Formula  Case  Method  Remark  Electronic energy of reaction [eV]  ΔG at 200 °C with each gas at 1 bar [eV]  ΔG at 300 °C with each gas at 1 bar [eV]  ΔG at 400 °C with each gas at 1 bar [eV]
reaction Pt(CH3)2(cod)(g) + 25/4 O2(g) → Pt(s) + 10 CO(g) + 13/2 H2(g) + 5/2 H2O(g)  cod: 1,5-cyclooctadiene  optB88-vdW//rev-vdW-DF2  this method missed its lab check, putting depositions too far uphill  -13.36  -23.24  -24.95  -26.67
reaction 3 Al(CH3CH(CH2)CH3)3(g) + Cu(acac)2(g) → CuAl(s) + 2 Al(CH3CH(CH2)CH3)2(acac)(g) + 5 CH3C(CH2)CH3(g) + 5/2 H2(g)  acac: acetylacetonate  optB88-vdW//rev-vdW-DF2  this method missed its lab check, putting depositions too far uphill  -2.10  -6.41  -7.17  -7.94
reaction 2 Ni(iPr-amd)2(g) + 7 Al(CH3)3(g) → Ni2Al3(s) + 4 Al(iPr-amd)(CH3)2(g) + 13/3 CH3CCH(g) + 65/6 H2(g)  iPr-amd: N,N'-diisopropylacetamidinate  optB88-vdW//rev-vdW-DF2  this method missed its lab check, putting depositions too far uphill  0.75  -5.79  -6.80  -7.81
the reaction Rh(C2H4)2(acac)(g) + 3/14 CH3OH(g) → Rh(s) + 5/7 Hacac(g) + 17/7 C2H4(g) + 3/14 HCHO(g) + 4/7 CO(g)  Hacac: acetylacetone (enol), acac: acetylacetonate  optB88-vdW//rev-vdW-DF2  this method missed its lab check, putting depositions too far uphill  1.26  -1.02  -1.45  -1.87
reaction Ru(C6H6)(chd)(g) + 17/2 CH3OH(g) → Ru(s) + 17/2 CO(g) + 12 CH4(g)  chd: 1,3-cyclohexadiene  r2SCAN+rVV10//rev-vdW-DF2  this method missed its lab check, putting depositions too far uphill  -0.19  -8.82  -10.36  -11.88
the reaction WCl5(g) + 5/2 Al(CH3)3(g) → W(s) + 5/2 Al(CH3)Cl2(g) + 5/2 C2H6(g)  -  rev-vdW-DF2  this method missed its lab check, putting depositions too far uphill  -6.37  -6.66  -6.75  -6.84
reaction Ni(acac)2(g) + 21/5 chd(g) → Ni(s) + 21/5 C6H6(g) + 3 C2H4(g) + 4 CO(g) + 26/5 H2(g)  acac: acetylacetonate, chd: 1,3-cyclohexadiene  rev-vdW-DF2  this method missed its lab check, putting depositions too far uphill  6.13  -2.89  -4.44  -6.00
reaction RuCl2(CO)3 (gas) + 5/3 Al(CH3)3 (gas) → RuAl (solid) + 2/3 AlCl3 (gas) + 5/2 C2H6 (gas) + 3 CO (gas)  -  rev-vdW-DF2  this method missed its lab check, putting depositions too far uphill  -2.60  -4.25  -4.60  -4.93
reaction 1/3 [CuCl]3(g) + 1/6 (CH3)3CNH2(g) → Cu(s) + 1/6 CH3CCH(g) + 1/6 HCN(g) + HCl(g)  -  r2SCAN+rVV10//rev-vdW-DF2  this method missed its lab check, putting depositions too far uphill  0.65  0.01  -0.10  -0.21
reaction Ni(Me-amd)2(g) + Si2H6(g) → NiSi2(s) + 2 CH3NC(CH3)NCH2(g) + 4 H2(g)  Me-amd: N,N'-dimethylacetamidinate  rev-vdW-DF2  this method missed its lab check, putting depositions too far uphill  0.29  -2.42  -2.89  -3.38
the reaction Ti(N(CH3)2)3Cp(g) + 2 SiH3N(CH3)2(g) → TiSi2(s) + CpH(g) + 3 HN(CH3)2(g) + 2 CH3NCH2(g) + 2 H2(g)  -  RPBE//rev-vdW-DF2  this method missed its lab check, putting depositions too far uphill  2.06  -1.41  -2.09  -2.77
the reaction MoF6(g) + 21/2 SiH2I2(g) → MoSi2(s) + 3/2 SiF4(g) + 7 SiHI3(g) + 7 H2(g)  -  rev-vdW-DF2  this method missed its lab check, putting depositions too far uphill  -8.20  -9.84  -10.14  -10.47
reaction ZrCpCl3(g) + 35/2 Al(CH3)3(g) → ZrAl3(s) + 23/2 AlCp(g) + 3 AlCl(g) + 105/2 H2(g)  -  rev-vdW-DF2  this method missed its lab check, putting depositions too far uphill  40.94  11.01  6.49  1.92
the reaction Co(Me-amd)2(g) + 2 SiH4(g) → CoSi2(s) + C2H4(g) + C2H2(g) + 4 HCN(g) + 8 H2(g)  Me-amd: N,N'-dimethylacetamidinate  RPBE//rev-vdW-DF2  this method missed its lab check, putting depositions too far uphill  6.26  -2.05  -3.48  -4.93